DFT results

According to r2SCAN, the (001) facet of Fe1 Ni6 Pd2 (C2/m, No. 12) (10.8 Å slab) has a computed E_gap of 0.0 eV.

According to PBEsol, the (10-10) facet of Ni4 Sc3 Y1 (R-3m, No. 166) (3.8 Å slab) has a density of electronic states g(E) within roughly 0.2 eV on either side of the Fermi level of 0.799 states/eV per atom.

At the r2SCAN level, Mo12 Pb1 Rh3 (Fm-3, No. 202) shows a density of 11.00 g/cc, an average nearest-neighbor distance of 2.542 angstrom, an a-axis lattice constant of 10.02 angstrom, a mean bond length at the Rh site for 12-fold coordination of 2.781 angstrom and a mean bond length at the Pb site for 12-fold coordination of 2.867 angstrom.

At the PBEsol level, the neutral Sn vacancy (V_Sn) in Al1 Ni1 Sn1 (F-43m, No. 216) (24-atom host supercell, chemical potentials taken from the elemental phases) shows an energy of formation of 3.0 eV.

At the HSE06 level, a substitutional Zr impurity at the vanadium site (Zr_V) in Ge1 Ta1 V1 (Pnma, No. 62) (doped with 12.5% zirconium) shows a density of electronic states g(E) within roughly 0.4 eV on either side of the Fermi level of 0.293 states/eV per atom.

At the r2SCAN level, the neutral Ca vacancy (V_Ca) (site 2 of 2) in Au2 Ca2 P1 Sb1 (P3m1, No. 156) (periodic cell with 24 atoms) (remark: doubtful) shows a density of electronic states g(E) within roughly 0.4 eV on either side of the Fermi level of 0.263 states/eV per atom.

According to r2SCAN, Cu5 Rh1 (Cmmm, No. 65) has a density of electronic states g(E) within roughly 0.4 eV on either side of the Fermi level of 0.512 states/eV per atom.

At the PET-OMAD-S (machine-learned potential) level, Al2 Pt1 Si1 Sr1 (I4mm, No. 107) shows a VRH shear modulus G of 43.79 GPa, a modulus of elasticity (Hill average) of 112.1 GPa, an elastic tensor component C11 of 124.2 GPa, an elastic tensor component C12 of 53.40 GPa, an elastic tensor component C13 of 66.26 GPa and an elastic tensor component C33 of 152.0 GPa.

According to HISS, BaSnZnSb2 (Cc) has a density of electronic states g(E) within roughly 0.4 eV on either side of the Fermi level of 0.080 states/eV per atom.

At the rMS-RPBEl level, the (100) facet of La1 O2 (P-1, No. 2) (8.8 Å slab) (remark: doubtful: it includes the strain energy of another functional's geometry) shows a surface energy γ of 0.4 J/m2.

At the PBEsol level, the (100) facet of Ni2 Sc1 Zr2 (P4/mbm, No. 127) (7.3 Å slab) shows a surface energy γ of 1.9 J/m2.

According to HSE06, Mg3 Sc3 Y1 (P6_3/m, No. 176) has a computed E_gap of 0.0 eV.

At the r2SCAN level, the (100) facet of Al8 Au1 (I4/mmm, No. 139) (8.5 Å slab) shows an E_vac − EF of 3.9 eV.

According to HSE06, silica (P6_222, No. 180) has a formation energy of -3.0 eV/atom. In experiments on SiO2 (alpha, P3121), the formation enthalpy is -910.94 kJ/mol (298 K).

According to r2SCAN, the (110) facet of Hf1 Te4 (P4/mcc, No. 124) (9.2 Å slab) has a surface energy γ of 0.1 J/m2.

At the r2SCAN level, a substitutional Sb impurity at the Sn site (Sb_Sn) (site 1 of 2) in Cd1 Sn3 Te4 (P4/mmm, No. 123) (1 in every 12 substituted) (remark: doubtful) shows a density of electronic states g(E) within roughly 0.4 eV on either side of the Fermi level of 0.203 states/eV per atom.